Computed values

formula  symmetry  case  functional  remark  maximum zone-center phonon frequency (no LO-TO splitting) [cm⁻¹]
cadmium orthosilicate  C2/m  -  SevenNet-l3i5+D3(BJ) (machine-learned potential)  without LO-TO splitting  761
Y6WO12  R-3  -1.5% biaxial strain in the (11-20) plane  PBEsol  without LO-TO splitting  801
strontium zinc oxide  R-3m  -  PBEsol  without LO-TO splitting  759
ZnAl2SiN4  I-42m  -  r2SCAN  without LO-TO splitting  833